First-principles data

With rev-vdW-DF2, we obtain for the band of the symmetric C-H stretch of CH3 bonded to N (mixed with the C-H stretch of CH2 bonded to C and N; one mode per cell) at the reacting site before the step N-Hf(NH2)(NEtMe)2* + NH3 → N-Hf(NH2)2(NEtMe)* + HNEtMe (earlier: Hf(NEtMe)4 binds at N-H and loses NEtMe as HNEtMe, then NH3 replaces the grafted group's NEtMe with NH2, releasing HNEtMe) on β-Si₃N₄(0001) covered with NH₂ (6.0 nm⁻²) and NH (6.0 nm⁻²) (supercell cross-section 1.5 nm²) a mean length of the bonds involved in the stretch of 1.112 Å.
Calculations on the band of the B-O stretch of OH bonded to B and Hf (mixed with the Si-O stretch of O bonded to B and Si; one mode per cell) at the reacting site after the step B-O-H* + HfCl4 → B-O-HfCl3* + HCl (earlier: BCl3 binds at O-H and loses Cl as HCl, then H2O replaces the grafted group's Cl with OH, releasing HCl (twice)) on α-cristobalite SiO₂(101) surface with 4.9 single silanol groups per nm² (supercell cross-section 1.6 nm²) with rev-vdW-DF2 (remark: the product may have lower forms) yield a mean length of the bonds involved in the stretch of 1.419 Å.